DFT results

- Ca6MoO8 [Fm-3m]: PBEsol+DMFT max. long-lived d moment (PM state) 1.773 Bohr magnetons, max. instantaneous d moment 2.121 Bohr magnetons
- rhombohedral Ni4 Ti3 [R-3, rhombohedral], substitutional Zr on the Ni site (ZrNi) (8-fold site), x_Zr = 6.25%: PBEsol+DMFT max. long-lived d moment (PM state) 0.146 Bohr magnetons, max. instantaneous d moment 1.643 Bohr magnetons
- monoclinic Hf1 O4 V1 [P2/c, monoclinic]: PBEsol+DMFT max. long-lived d moment (PM state) 0.985 Bohr magnetons, max. instantaneous d moment 1.539 Bohr magnetons
- Ba2TiFeO6 [Fm-3m], Mo substituting for Ti, 1 in 4: PBEsol+DMFT max. long-lived d moment (PM state) 4.395 Bohr magnetons, max. instantaneous d moment 4.463 Bohr magnetons
- hexagonal Fe2 Ge1(10-10) surface [P-62m, hexagonal], 5.7 Å thick film: PBEsol+DMFT max. long-lived d moment (PM state) 2.330 Bohr magnetons, max. instantaneous d moment 2.609 Bohr magnetons
- trigonal Co1 Pd1 Sb2(10-10) surface [P-3m1, trigonal], 10.3 Å thick film: PBEsol+DMFT max. long-lived d moment (PM state) 0.191 Bohr magnetons, max. instantaneous d moment 1.385 Bohr magnetons, QP mass enhancement 1.251
- orthorhombic Fe1 Mn2 Ni4 Pt1 [Amm2, orthorhombic]: PBEsol+DMFT max. long-lived d moment (PM state) 3.432 Bohr magnetons, max. instantaneous d moment 3.621 Bohr magnetons
- rhombohedral Cr1 Te8 Ti3 [R-3m, rhombohedral], neutral O in an interstitial position (O_i), 24-site supercell: PBEsol+DMFT max. long-lived d moment (PM state) 3.488 Bohr magnetons, max. instantaneous d moment 3.690 Bohr magnetons
- Ir1 Ni4, thin (100)-oriented layer, approx. thickness: 8 Å, orientation: {310} (parent cubic basis), substitution: Fe for outermost Ni: PBEsol+DMFT max. long-lived d moment (PM state) 2.823 Bohr magnetons, max. instantaneous d moment 2.959 Bohr magnetons
- Cu3V2O8 [P21/c], Ru substituting for V, 1 in 4: PBEsol+DMFT (remark: not the ground state) max. long-lived d moment (PM state) 0.858 Bohr magnetons, max. instantaneous d moment 1.518 Bohr magnetons
- tetragonal Al3 Fe4 Si1 [P4/mmm, tetragonal], substitutional Ge on the Al site (GeAl) (14-fold site), site fraction 1/12: PBEsol+DMFT max. long-lived d moment (PM state) 0.530 Bohr magnetons, max. instantaneous d moment 1.693 Bohr magnetons
- La3Rh2Ga3 [P-62m]: PBEsol+DMFT max. long-lived d moment (PM state) 0.037 Bohr magnetons, max. instantaneous d moment 1.182 Bohr magnetons, QP mass enhancement 1.026
- trigonal Ga2 Ge1 Rh2 [P-3m1, trigonal]: PBEsol+DMFT max. long-lived d moment (PM state) 0.063 Bohr magnetons, max. instantaneous d moment 1.168 Bohr magnetons, QP mass enhancement 1.063
- IrNi2Sb6 [P-31m], Pt substituting for Ni, 1 in 6: PBEsol+DMFT max. long-lived d moment (PM state) 0.023 Bohr magnetons, max. instantaneous d moment 0.974 Bohr magnetons
- rhombohedral In7 Te10 [R32, rhombohedral], substitutional Ni on the In site (NiIn) (site 1 of 3), site fraction 1/14: PBEsol+DMFT max. long-lived d moment (PM state) 0.687 Bohr magnetons, max. instantaneous d moment 1.048 Bohr magnetons
- Si1 Ti1 Zr1, thin (001)-oriented layer, ca. 7 Å thick, in the ordered crystal's own setting: PBEsol+DMFT max. long-lived d moment (PM state) 0.275 Bohr magnetons, max. instantaneous d moment 1.641 Bohr magnetons, QP mass enhancement 1.171
- TiCoGe [P31m]: PBEsol+DMFT max. long-lived d moment (PM state) 0.313 Bohr magnetons, max. instantaneous d moment 1.615 Bohr magnetons
- cubic Ca6 Nb1 O8 [Fm-3m, cubic]: PBEsol+DMFT max. long-lived d moment (PM state) 0.866 Bohr magnetons, max. instantaneous d moment 1.472 Bohr magnetons
- hexagonal C2 Cr4 P1 Zn1 [P-6m2, hexagonal]: PBEsol+DMFT max. long-lived d moment (PM state) 0.387 Bohr magnetons, max. instantaneous d moment 1.966 Bohr magnetons
- rhombohedral nickel phosphorus triselenide (NiPSe3) [R-3, rhombohedral], two-dimensional crystal, thickness of 2 layers: PBEsol+DMFT (remark: not the ground state) max. long-lived d moment (PM state) 1.802 Bohr magnetons, max. instantaneous d moment 1.868 Bohr magnetons
- cubic Al12 Mo1 [Im-3, cubic]: PBEsol+DMFT max. long-lived d moment (PM state) 0.000 Bohr magnetons, max. instantaneous d moment 1.693 Bohr magnetons
- monoclinic Bi2 F8 Fe1 [C2/m, monoclinic]: PBEsol+DMFT max. long-lived d moment (PM state) 3.914 Bohr magnetons, max. instantaneous d moment 3.925 Bohr magnetons
- stannite Cu2HgGeS4 [I-42m], Mn substituting for Cu, 1 in 8: PBEsol+DMFT max. long-lived d moment (PM state) 4.752 Bohr magnetons, max. instantaneous d moment 4.779 Bohr magnetons
- Mn2CoAl [F-43m], Mg substituting for Mn (next to 4 Co and 4 Mn), 1 in 16: PBEsol+DMFT max. long-lived d moment (PM state) 3.243 Bohr magnetons, max. instantaneous d moment 3.473 Bohr magnetons